Crystal  Space group  Method  Result
Bi5 Sr2 Zn1  I4mm  r2SCAN+rVV10  nearest neighbours (Zn–Bi) 2.95 Å; nearest neighbours (Bi–Bi) 3.44 Å; nearest neighbours (Sr–Bi) 3.51 Å
Ag2HfF6  P-62m  r²SCAN  field gradient Vzz (Ag) 5.06 ×10²¹ V/m²; field gradient's asymmetry (Ag) 0.00; field gradient Vzz (Hf) 7.46 ×10²¹ V/m²; field gradient's asymmetry (Hf) 0.00; quadrupole coupling size (Hf) 608 MHz; highest NQR line (Hf) 130 MHz
Fe1 Nb1 Te3  P2₁/m  r2SCAN+rVV10  electrons per atom (filled shells, Te 5p) 4.3; band centre from the valence band top (filled shells, Te 5p) -2.99 eV
digallium pentatelluride (Ga₂Te₅)  Cmc2₁  r2SCAN+rVV10  hole mass (along a) 0.24 m_e; hole mass (along c) 0.59 m_e; hole mass (along b) 3.5 m_e